First-principles data

Task: estimate the PBE result for Ir4GeSi3 (Pmc2_1, #26) (remark: doubtful: it includes the strain energy of another functional's geometry).
Answer: energy of formation -0.56 eV per atom

Q: What does PBE+D2 give for SbBN2 (P-3m1, #164) (remark: doubtful: it includes the strain energy of another functional's geometry)?
A: The energy of formation is 0.49 eV per atom.

Q: What does WC give for CsCu2Cl3 (Cmcm, #63) (remark: doubtful: it relaxed to a cell whose proportions differ from the given one's by over 8%)?
A: The energy of formation is -1.06 eV per atom.

Q: What does PBE+D3(BJ) give for PbSnBi2 (R3m, #160)?
A: The energy of formation is 0.11 eV per atom.

Task: estimate the PBE result for SrBaHf2O6 (P4/mmm).
Answer: energy of formation -3.38 eV per atom

Q: What does PBEsol give for Hf2Nb2CN3 (Pm)?
A: The energy of formation is -1.46 eV per atom.

Task: estimate the PBEsol result for LiBiSe2 (P4mm).
Answer: energy of formation -0.66 eV per atom

Q: What does PBE give for MoCoGe (P-62m, #189)?
A: The energy of formation is -0.11 eV per atom.

Q: What does r2SCAN give for Ti4NbN5 (R-3m, #166)?
A: The energy of formation is -1.79 eV per atom.

Q: What does PBEsol give for ZnSc2O4 (Fd-3m, #227) (remark: doubtful: it includes the strain energy of another functional's geometry)?
A: The energy of formation is -2.97 eV per atom.

Task: estimate the LDA result for In2B4N3P3 (P3m1, #156) (remark: doubtful: it includes the strain energy of another functional's geometry).
Answer: energy of formation 0.37 eV per atom

Q: What does rSCAN give for CdZnS2 (P3m1, #156) (P3m1 order with 12% unlike pairs) (remark: doubtful: it includes the strain energy of another functional's geometry)?
A: The energy of formation is -0.85 eV per atom.

Task: estimate the MACE-MPA-0 (machine-learned potential) result for GeSb2Te4 (I-4m2, #119).
Answer: energy of formation -0.05 eV per atom
In the lab, GeSb2Te4 (layered tetradymite-like, R-3m) shows a formation enthalpy of -79.14 kJ/mol (298 K, silver-saturated, extrapolated from 455-505 K, EMF of galvanic cells).

Q: What does LDA give for TiIn3O6 (R3, #146) (remark: doubtful: it includes the strain energy of another functional's geometry)?
A: The energy of formation is -2.13 eV per atom.

Task: estimate the MACE-MPA-0 (machine-learned potential) result for Sr3GeSe (P3m1, #156).
Answer: energy of formation -0.87 eV per atom

Task: estimate the PET-OMat-S (machine-learned potential) result for Ti4V2CN (P-3m1, #164).
Answer: energy of formation -0.59 eV per atom